Simulation summary

protactinium nickel carbide Pa$_{2}$NiC$_{2}$ (No. 139); r2SCAN meta-GGA; shortest Ni–C bond length: 1.93 Å; shortest Pa–C bond length: 2.30 Å
Sc4Rh2PtSn (R-3m); r2SCAN meta-GGA; shortest Sc–Pt bond length: 2.73 Å; shortest Sc–Rh bond length: 2.81 Å; shortest Sc–Sn bond length: 2.93 Å